Calculated properties

Formula & Case & Functional & Remark & Vacuum level on the side the polarization points toward minus that on the opposite side [eV] \\
\hline
slab model of the orthorhombic Pca21 Hf0.5Zr0.5O2 (001) surface (free-standing, 6 cation layers) & polar axis along [001], Hf and Zr ordered in alternate layers, 1×2 supercell, F⁻ adsorbates (positive face) paired with substitutional F_O (negative face), 3 of each per 53 Å² & PBEsol on r2SCAN+rVV10 geometries & not checked against measurements; it may have no barrier to the lower form; only metastable & -0.16 \\
a free-standing (001) film of 6 cation layers cut from polar orthorhombic (Pca21) HfO2 & polar axis c, with 2 HF taken up on each face per 26 Å² cell, faces named by its polarization as cut & r2SCAN on r2SCAN+rVV10 geometries & not checked against measurements; the film left that phase as it relaxed, and what it became depends on the search; sensitive to the arrangement of H & 0.35 \\
slab model of the orthorhombic Pca21 ZrO2 (111) surface (free-standing, 2 cation layers) & polar axis along c, 4 H2O adsorbed on each surface per 46 Å² cell & r2SCAN on r2SCAN+rVV10 geometries & not checked against measurements; some molecules are loosely bound and turn easily; sensitive to the arrangement of H & -0.30 \\